First-principles data

DFT-PBEsol gives SnTiO4 (Cmmm) a highest zone-centre vibration of the computed cell of 761.1 cm⁻¹.

HSE06+D3 predicts that H2As2ZrO6 (P-3) has a highest zone-centre vibration of the computed cell of 2362 cm⁻¹.

DFT (LDA) predicts that GaAlIn2P3As (Cm) has a highest zone-centre vibration of the computed cell of 404.5 cm⁻¹ and an energy of mixing from In2Ga2P3As and In2Al2P3As in the Cmm2 structure of 0.966 meV/atom.

DFT-HSE06 gives Sn4Ca4SrBa3 (Pm) a highest zone-centre vibration of the computed cell of 175.3 cm⁻¹ and an energy of mixing from BaCaSn and SrCaSn in the Pnma structure of 2.397 meV/atom.

DFT-PBEsol predicts that hexagonal La2O3 (P-3m1) has a highest zone-centre vibration of the computed cell of 527.2 cm⁻¹.

HISS gives MnZnO2 (P-4m2) a highest zone-centre vibration of the computed cell of 555.1 cm⁻¹, a largest spin moment on one atom of 4.297 μB and an energy of mixing from ZnO and MnO in the F-43m structure of -7.229 meV/atom.

DFT-r2SCAN predicts that Zn2Hg3CdSe6 (P1) has a highest zone-centre vibration of the computed cell of 208.9 cm⁻¹ and an energy of mixing from Cd2ZnSe3 and Hg2ZnSe3 in the Imm2 structure of 0.819 meV/atom.

MACE-MPA-0+D3(BJ) (machine-learned potential) predicts that BaSr3O8 (Immm) has a highest zone-centre vibration of the computed cell of 899.5 cm⁻¹.

DFT-PBEsol predicts that HgAg2GeTe4 (I-42m) has a highest zone-centre vibration of the computed cell of 214.5 cm⁻¹.

r²SCAN+D3(BJ) predicts that TiHfS4 (P2/m) has a highest zone-centre vibration of the computed cell of 368.7 cm⁻¹.

DFT-PBEsol gives chalcopyrite CdGeAs2 (I-42d) a highest zone-centre vibration of the computed cell of 258.0 cm⁻¹.

PET-OMat-S (machine-learned potential) predicts that HgZn2Rb3Cs3Te3 (Imm2) has a highest zone-centre vibration of the computed cell of 73.50 cm⁻¹ and an energy of mixing from CsRbHgTe and CsRbZnTe in the F-43m structure of -0.213 meV/atom.

PET-OMat-S (machine-learned potential) gives Sr7MgSi4 (P-43m) a highest zone-centre vibration of the computed cell of 233.5 cm⁻¹.

DFT-HSE06 predicts that CsRbLi4P2 (Pmm2) has a highest zone-centre vibration of the computed cell of 471.2 cm⁻¹.

DFT-HSE06 predicts that PbZn3TeSe2S (Pm) has a highest zone-centre vibration of the computed cell of 304.3 cm⁻¹ and an energy of mixing from PbZn3TeSe3 and PbZn3TeS3 in the Pm structure of -9.157 meV/atom.

DFT-r2SCAN predicts that Ag3ScY2O6 (C2/m) has a highest zone-centre vibration of the computed cell of 620.2 cm⁻¹.

PET-OMAD-S (machine-learned potential) predicts that ZrSnI6 (R-3) has a highest zone-centre vibration of the computed cell of 159.6 cm⁻¹.

SevenNet-0+D3(BJ) (machine-learned potential) predicts that ScSbTi4O11 (Cm) has a highest zone-centre vibration of the computed cell of 862.9 cm⁻¹.

r²SCAN+D4 predicts that MgCdSeS (Cc) has a highest zone-centre vibration of the computed cell of 351.5 cm⁻¹.

DFT-PBEsol gives stannite CdCu2SiTe4 (I-42m) a highest zone-centre vibration of the computed cell of 348.9 cm⁻¹.

DFT-PBEsol predicts that Al2AsP (P-4m2) has a highest zone-centre vibration of the computed cell of 413.6 cm⁻¹.

DFT-HSE06 predicts that Cs4Br2IClF4 (Amm2) has a highest zone-centre vibration of the computed cell of 374.6 cm⁻¹ and an energy of mixing from Cs2BrClF2 and Cs2BrIF2 in the I4mm structure of 5.491 meV/atom.

DFT-r2SCAN predicts that TiZrGe2O8 (Immm) has a highest zone-centre vibration of the computed cell of 832.0 cm⁻¹.

DFT-PBEsol gives Zr2Li3NaSe6 (C2) a highest zone-centre vibration of the computed cell of 284.8 cm⁻¹, an energy of mixing from Na2ZrSe3 and Li2ZrSe3 in the C2/m structure of 9.326 meV/atom and a hole mass (harmonic mean over directions) of 0.391 m_e.